Simulation summary

With r2SCAN, we obtain for Ag21Cd3Si7BO32 [R3] (remark: the magnetic order is undecided) a total magnetic moment per atom of 0.1 μB/atom.
Calculations on PbSn3O8 [P2/m] with r²SCAN+rVV10 yield a total magnetic moment per atom of 0.0 μB/atom.